Computed values

Crystal, Space group, Case, Theory, Remark, Result
ruthenium silicide RuSi, #221, "stretched equally in all directions within (111), thickness unconstrained", r²SCAN, past the first instability in r2SCAN, E_strain at 18% biaxial strain 678.0 meV atom⁻¹; E_strain at 20% biaxial strain 800.1 meV atom⁻¹; E_strain at 22% biaxial strain 924.2 meV atom⁻¹; E_strain at 24% biaxial strain 1049.0 meV atom⁻¹; E_strain at 26% biaxial strain 1173.5 meV atom⁻¹
magnesium fluoride MgF₂, #136, "rutile-type, (010)[001] shear, all other stress components relaxed", r²SCAN, -, strain energy at 1.4% shear strain 0.4 meV atom⁻¹; strain energy at 3.5% shear strain 2.4 meV atom⁻¹; strain energy at 7% shear strain 9.5 meV atom⁻¹; strain energy at 10.5% shear strain 21.3 meV atom⁻¹; strain energy at 14% shear strain 37.4 meV atom⁻¹; strain energy at 17.5% shear strain 57.6 meV atom⁻¹
lithium niobium oxide LiNbO₃, #161, "LiNbO₃-type, equibiaxial tensile strain in the (112̄0) plane, relaxed along the plane normal", r²SCAN, -, E_strain at 0.8% biaxial strain 0.9 meV atom⁻¹; E_strain at 2% biaxial strain 6.0 meV atom⁻¹; E_strain at 4% biaxial strain 23.2 meV atom⁻¹; E_strain at 6% biaxial strain 49.3 meV atom⁻¹
nickel silicide Ni₃Si, #221, "L12-ordered, fully relaxed [100] tensile test", r²SCAN, "run without spin, though a magnetic state lies lower at the highest stress; past the first instability in r2SCAN", energy relative to the unstrained structure at 5% tensile strain 19.0 meV atom⁻¹; energy relative to the unstrained structure at 7.5% tensile strain 42.7 meV atom⁻¹; energy relative to the unstrained structure at 10% tensile strain 75.1 meV atom⁻¹; energy relative to the unstrained structure at 12.5% tensile strain 115.7 meV atom⁻¹; energy relative to the unstrained structure at 15% tensile strain 162.8 meV atom⁻¹; energy relative to the unstrained structure at 17.5% tensile strain 215.5 meV atom⁻¹
scandium nitride ScN, #225, "tensile loading in the [110] direction, uniaxial stress state", r²SCAN, -, energy relative to the unstrained structure at 1% tensile strain 1.4 meV atom⁻¹; energy relative to the unstrained structure at 2.5% tensile strain 8.4 meV atom⁻¹; energy relative to the unstrained structure at 5% tensile strain 32.5 meV atom⁻¹
cadmium sulfide CdS, #186, "hexagonal wurtzite, tensile loading parallel to [0001], cell otherwise free to deform", r²SCAN, -, energy relative to the unstrained structure at 1% tensile strain 0.5 meV atom⁻¹; energy relative to the unstrained structure at 2.5% tensile strain 3.3 meV atom⁻¹; energy relative to the unstrained structure at 5% tensile strain 13.3 meV atom⁻¹; energy relative to the unstrained structure at 7.5% tensile strain 30.2 meV atom⁻¹; energy relative to the unstrained structure at 10% tensile strain 54.0 meV atom⁻¹; energy relative to the unstrained structure at 12.5% tensile strain 84.2 meV atom⁻¹
TiAl, P4/mmm, "L10 structure, in biaxial tension in (001), equal strains in the plane, free along its normal", r²SCAN, "run without spin, though a magnetic state lies lower at the highest stress; past the first instability in r2SCAN", E_strain at 8% biaxial strain 88.2 meV atom⁻¹; E_strain at 9% biaxial strain 105.9 meV atom⁻¹; E_strain at 10% biaxial strain 121.8 meV atom⁻¹
indium phosphide InP, #216, "periodically ordered alloy containing 1 Cd_In per 8 In lattice sites, neutral In₇CdP₈ supercell, space group F4̄3m, uniaxial tension along [111], all other stress components relaxed", r²SCAN, -, energy relative to the unstrained structure at 15% tensile strain 152.5 meV atom⁻¹; energy relative to the unstrained structure at 17.5% tensile strain 199.8 meV atom⁻¹; energy relative to the unstrained structure at 18.8% tensile strain 223.8 meV atom⁻¹; energy relative to the unstrained structure at 20% tensile strain 244.4 meV atom⁻¹
hafnium boride HfB₂, #191, "AlB₂-type phase, under pure shear stress on (101̄0) along [1̄21̄0]", r²SCAN, -, strain energy at 1.4% shear strain 1.7 meV atom⁻¹; strain energy at 3.5% shear strain 10.5 meV atom⁻¹; strain energy at 7% shear strain 41.7 meV atom⁻¹; strain energy at 10.5% shear strain 92.4 meV atom⁻¹; strain energy at 14% shear strain 159.9 meV atom⁻¹; strain energy at 17.5% shear strain 239.6 meV atom⁻¹
FeAl, Pm-3m, "in shear on (110) along [001], other stresses relaxed", r²SCAN, "a lower, probably false magnetic state was set aside; run without spin, though a magnetic state lies lower at the highest stress", strain energy at 1.4% shear strain 1.1 meV atom⁻¹; strain energy at 3.5% shear strain 7.1 meV atom⁻¹; strain energy at 7% shear strain 27.9 meV atom⁻¹; strain energy at 10.5% shear strain 61.4 meV atom⁻¹; strain energy at 14% shear strain 105.3 meV atom⁻¹
Ni, #225, "tensile loading in the [211] direction, uniaxial stress state", GGA-PBEsol, past the first instability in PBEsol, energy relative to the unstrained structure at 10% tensile strain 75.4 meV atom⁻¹; energy relative to the unstrained structure at 12.5% tensile strain 109.7 meV atom⁻¹; energy relative to the unstrained structure at 15% tensile strain 146.9 meV atom⁻¹; energy relative to the unstrained structure at 17.5% tensile strain 185.5 meV atom⁻¹; energy relative to the unstrained structure at 20% tensile strain 224.4 meV atom⁻¹; energy relative to the unstrained structure at 22.5% tensile strain 262.3 meV atom⁻¹
intermetallic NiAl₃, #62, "Fe3C-type structure (c < a < b), (110)[001] shear, other stress components relaxed", r²SCAN, -, strain energy at 13.1% shear strain 56.3 meV atom⁻¹
Sb2Te3, R-3m, "tetradymite structure, in tension along [0001], other stresses relaxed", r²SCAN+rVV10, -, energy relative to the unstrained structure at 12.5% tensile strain 23.8 meV atom⁻¹; energy relative to the unstrained structure at 15% tensile strain 29.8 meV atom⁻¹
VN, Fm-3m, "in tension along [110], other stresses relaxed", r²SCAN, "in r2SCAN the structure is unstable, or nearly so, even before it's strained", energy relative to the unstrained structure at 30% tensile strain 464.1 meV atom⁻¹; energy relative to the unstrained structure at 32.5% tensile strain 528.9 meV atom⁻¹; energy relative to the unstrained structure at 35% tensile strain 594.9 meV atom⁻¹; energy relative to the unstrained structure at 37.5% tensile strain 661.3 meV atom⁻¹; energy relative to the unstrained structure at 40% tensile strain 728.0 meV atom⁻¹; energy relative to the unstrained structure at 42.5% tensile strain 794.6 meV atom⁻¹
gallium oxide Ga₂O₃, #167, "corundum lattice, sheared along [1̄100] on the (0001) plane, remaining stresses kept at zero", r²SCAN, past the first instability in r2SCAN, strain energy at 17.5% shear strain 73.5 meV atom⁻¹; strain energy at 21% shear strain 101.3 meV atom⁻¹; strain energy at 22.8% shear strain 115.5 meV atom⁻¹; strain energy at 24.5% shear strain 129.6 meV atom⁻¹
Ti5Si3, P63/mcm, "Mn5Si3-type structure, in tension along [2-1-10], other stresses relaxed", r²SCAN, "run without spin, though a magnetic state lies lower at the highest stress", energy relative to the unstrained structure at 15% tensile strain 206.9 meV atom⁻¹; energy relative to the unstrained structure at 17.5% tensile strain 267.9 meV atom⁻¹; energy relative to the unstrained structure at 20% tensile strain 332.0 meV atom⁻¹; energy relative to the unstrained structure at 22.5% tensile strain 396.2 meV atom⁻¹